Simulation summary

| compound | symmetry | system | method | result |
|---|---|---|---|---|
| cubic Zr3SnO8 | P-43m | interstitial lithium (Li_i) | the study of a defect (r²SCAN, against HSE06's band edges) | E_f(defect) at EF = (EV + EC)/2 for the most favorable chemical potentials 0.79 eV; interstitial formation energy at mid-gap (elemental reference) -1.19 eV |
| monoclinic Mg2Sn2AsP3 | C2 | copper-for-magnesium substitution (Cu_Mg) | the study of a defect (r²SCAN+rVV10, against HSE06's band edges) | E_f(defect) at EF = (EV + EC)/2 for the most favorable chemical potentials 0.68 eV; formation energy of the defect on its preferred site (Fermi level at midgap, most favourable chemical potentials) 0.68 eV |
| orthorhombic Ba3ScBi3 | Cmce | vanadium-for-scandium substitution | the study of a defect (r²SCAN+rVV10, against HSE06's band edges) | E_f(defect) at EF = (EV + EC)/2 for the most favorable chemical potentials 1.21 eV; formation energy of the defect on its preferred site (Fermi level at midgap, most favourable chemical potentials) 1.21 eV |
| monoclinic CuHg2InSe4 | Cm | interstitial sulfur (S_i) | the study of a defect (r²SCAN+rVV10, against HSE06's band edges) | E_f(defect) at EF = (EV + EC)/2 for the most favorable chemical potentials 1.19 eV; interstitial formation energy at mid-gap (elemental reference) 0.91 eV |
| B-type dysprosium oxide | - | interstitial chlorine (Cl_i) | the study of a defect (r²SCAN, against HSE06's band edges, with one trapped carrier's self-interaction removed) | E_f(defect) at EF = (EV + EC)/2 for the most favorable chemical potentials 2.96 eV; interstitial formation energy at mid-gap (elemental reference) 1.64 eV |
| tetragonal ZnIn2SnSb4 | I-42m | interstitial tellurium (Te_i) | the study of a defect (r²SCAN, against HSE06's band edges) | E_f(defect) at EF = (EV + EC)/2 for the most favorable chemical potentials 2.39 eV; interstitial formation energy at mid-gap (elemental reference) 1.66 eV |
| 9R perovskite barium metasilicate | - | interstitial lithium (Li_i) | the study of a defect (r²SCAN, against HSE06's band edges) | E_f(defect) at EF = (EV + EC)/2 for the most favorable chemical potentials 1.16 eV; interstitial formation energy at mid-gap (elemental reference) 0.00 eV |
| Ag2In2Se3S | C2 | Mg on Ag's site | the study of a defect (r²SCAN+rVV10, against HSE06's band edges) | E_f(defect) at EF = (EV + EC)/2 for the most favorable chemical potentials 0.41 eV |